Computed values

compound	symmetry	system	functional	remark	result
COOH(ads) on the mixed Sc–Si termination of ScSi(010) (unit cell edges c < a < b)	-	-	rev-vdW-DF2	this method missed its lab check; the program warned about an electronic state	reaction energy to form it from the gases H₂O, CH₄ and H₂ 0.62 eV
amorphous In-Ga-Zn oxide (In:Ga:Zn = 5:1:6)	-	Zn atom (bonded to 4 O; 3.33 Å from the defect) at interstitial H (charge -1; as H on metal; nearest metals Zn at 1.7 Å, Zn at 1.7 Å, Zn at 1.8 Å, In at 2.9 Å and Zn at 3.3 Å)	DFT (r2SCAN)	not checked against measurements; a learned potential made the glass; usually not the lowest form at this charge; includes a lasting rearrangement of the glass; without the cell's charged background, about 0.2 eV higher per unit of positive charge; with the core hole its sign may differ	initial-state Zn 1s core-level shift (CLS) from the mean Zn binding energy in the defect-free film -0.24 eV; initial-state Zn 1s core-level shift (CLS) from the same atom's binding energy in the pristine structure 0.12 eV
polar Pca2₁ phase of ZrO₂ with 9.38 cat.% Sc and 9.38 cat.% V	-	relaxed lattice parameters and positions (zero stress), one Zr₂₆Sc₃V₃O₆₄ SQS, no configurational averaging	DFT-PBEsol	not checked against measurements	cell length a 5.277 Å; lattice parameter b 5.014 Å; cell length c 5.058 Å
amorphous carbon-doped silicon oxide (SiCOH) with a methyl/Si molar ratio of unity (represented by Si₂₂C₂₂O₃₃H₆₆)	-	one CH4 molecule, in the limiting constriction of one cell, whose centre lies 1.67 Å from the nearest atom of the undistorted network, shortest contact 2.10 Å for H···H	PBE0-D3(BJ) on r²SCAN+rVV10 geometries	not checked against measurements; the glass is a bond-switching model	energy barrier for permeation from the gas phase to the highest saddle point on the most favourable path through the glass 0.26 eV; E_TS − E_min for diffusion (TS: highest point of the easiest path through the glass, min: lowest-energy site) 0.48 eV
Ge-doped polar orthorhombic Hf₀.₅Zr₀.₅O₂ (Pca2₁) with Ge on 6.25% of cation sites	-	Hf₁₅Zr₁₅Ge₂O₆₄ SQS (one configuration), (111) film strained biaxially by 0%, collective polarization reversal, o-t-o path	DFT-PBEsol	not checked against measurements	polarization reversal barrier 32.3 meV per formula unit; energy offset of the reversed-polarization state from the starting state, without dopant migration 8.7 meV per formula unit; ferroelectric polarization P_s along c, half of the total reversal 2P_s 46.1 μC/cm2
the reaction RhCp(CO)2* → Rh(cyclo[CCHCHCHCH])(CO)2* + H* on Rh(111) precovered with 5.7 CO per nm²	-	1.57 nm² cell	rev-vdW-DF2	this method puts whole depositions too far uphill	reaction energy with each species adsorbed separately -0.47 eV
unsaturated As bond with As, Ga and In back-bonds, one each, near the interface of Al₂O₃ on As-terminated In₀.₅Ga₀.₅As(001)	-	1.3 Å into the In0.5Ga0.5As from interface 1, the upper As-terminated (001) face of In0.5Ga0.5As against Al2O3, total charge +1, reaction: As-H + H on an anion → bare As + H2	DFT (r2SCAN)	one path at one site in one model; the reactants have a lower arrangement; a lower spin state wasn't relaxed; only H's modes are counted; not checked against measurements	ZPE correction to the forward barrier (H) -0.200 eV; zero-point correction to the forward migration or reaction barrier for ²H -0.141 eV; ZPVE correction to the reverse reaction barrier with H -0.065 eV; change in reverse barrier height due to zero-point energy, D case -0.046 eV; reaction ZPE change, products minus reactants, with ¹H -0.134 eV; zero-point energy correction to the reaction energy, with deuterium -0.095 eV
clean (110) surface of tungsten	-	B atom (bonded to 4 H and B) of intact adsorbed B2H6, θ = 0.88 nm⁻²	PBEsol ΔSCF on r²SCAN+rVV10 geometries	its lab check passed, but had no case like this; partly dissociated, with a bond stretched by over 18%; at best metastable, as a reacted form is lower	B 1s XPS peak position on a Fermi-referenced binding-energy scale calibrated with one measured line 188.91 eV
adsorbed RuH(PF₂)(PF₃)₂ on Ru(0001)	-	-	rev-vdW-DF2	this method missed its lab check	formation energy taking Ru(s), HF(g), PH₃(g) and H₂(g) as the reference states -8.23 eV
reaction Al(N(CH3)2)I2* → Al(N(CH3)2)I* + I* on Al-terminated θ-CuAl2(001)	-	-	r²SCAN+rVV10//rev-vdW-DF2	this method puts whole depositions too far uphill	reaction energy with each species adsorbed separately -0.20 eV
interstitial O in amorphous In-Ga-Zn oxide (In:Ga:Zn = 5:1:3)	-	at a site where it rests at charge 0 as a peroxide ion, with O bonded to Zn at 2.02 Å, Zn at 2.03 Å, In at 2.40 Å, and O bonded to In at 2.13 Å, In at 2.14 Å, Fermi level at the conduction band minimum, against ½O2	DFT (r2SCAN)	a learned potential made the glass; not checked against measurements, and a related check on crystals missed; one site in one model	defect formation energy E^f[X^q] for q = 0 0.76 eV
hexagonal LaIr₃B₂	P6/mmm	cell and coordinates from the r²SCAN meta-GGA	PBEsol + Boltzmann transport with a constant relaxation time	the same calculation in r2SCAN missed its lab check on Hall coefficients for a constant mean free path; so anisotropic that a polycrystal's value can lie far from the mean	ordinary low-field Hall coefficient R_H for B ∥ a at 295 K (negative for electrons) 4.00 ×10⁻¹⁰ m³/C; low-field ordinary R_H (295 K, H ∥ c) 5.12 ×10⁻¹⁰ m³/C; direction-averaged ordinary low-field Hall coefficient R_H at 295 K (negative for electrons) 4.37 ×10⁻¹⁰ m³/C